HfPd2 in Cmcm by r2SCAN → bare Drude plasma energy 3.81 eV, minimum Drude plasma frequency over polarization directions 2.16 eV, lowest plasmon energy 11.29 eV, solar-weighted absorptance of an optically thick sample 50 %, visible transmittance T$_{vis}$ at a film thickness of 10 nm 27 %, width of the photon-energy range with hyperbolic dispersion 0.00 eV
Y2TiTe4 in C2/m by HSE06 → computed E$_g$ (direct) 1.46 eV, bandgap calculated with spin–orbit coupling (SOC) 1.08 eV
C26H20N2O8 in P-1 by r²SCAN+rVV10 → volume 9.3 Å^3/atom
Zr2TiSe4 in C2/m by r2SCAN → magnitude of C$_Q$(Ti) 29.5 MHz, highest NQR transition frequency for Ti 5.86 MHz
Ba2 Cl7 Er1 in P2$_1$/c by r²SCAN+rVV10 → shortest Er–Cl distance 2.64 angstrom, shortest Ba–Cl distance 3.06 angstrom
La2NiTiS5 in Cmc21 by r2SCAN → K/G 2.01, longitudinal sound velocity 5.24 km/s, shear sound velocity 2.86 km/s, Debye-averaged speed of sound 3.19 km/s, θ$_{Debye}$ 349 K, κ$_{min}$ 0.82 W m⁻¹ K⁻¹
Rb3TlS3 in C2/m by r²SCAN+rVV10 → average Bader volume per Rb atom 29.5 Å3, average Bader volume per Tl atom 24.3 Å3, average Bader volume per S atom 39.3 Å3
Al4 Ba3 Cu4 in I$\bar{4}$3m by r2SCAN → Drude plasma frequency 2.45 eV, Fermi velocity v$_F$ (rms) 2.02 ×10⁵ m/s, product of resistivity and mean free path 20.0 ×10⁻¹⁶ Ω m²
Bi1 Cd1 Sb1 Sr2 in Cmc2$_1$ by r²SCAN+rVV10 → DOS effective mass m$_d$* of the conduction band 0.093 m_0, 300 K effective density of conduction-band states N$_C$ 7.1e+17 cm^-3, energy separation between the two lowest conduction bands 0.52 eV, m$_h$* 0.36 m_0, m$_{dh}$* 0.44 m_0, effective density of states at the valence band edge at 300 K 7.3e+18 cm^-3
Ag1 Co5 Y12 in Immm by r2SCAN → volume 24.6 Å^3/atom
Ca2 Ga5 Zn3 in Ibam by r2SCAN → ratio of absorption cross-section to particle volume for a small sphere suspended in water at wavelengths of 400 to 700 nm 12 μm²/μm³, ratio of absorption cross-section to particle volume for a small sphere suspended in water at wavelengths of 700 to 1350 nm 5.8 μm²/μm³
Ga1 O5 Sr1 Ta1 in C2/c by r2SCAN → C44 36.2 GPa, C55 95.0 GPa, C66 50.6 GPa, C15 59.1 GPa, C25 11.2 GPa, C35 -19.4 GPa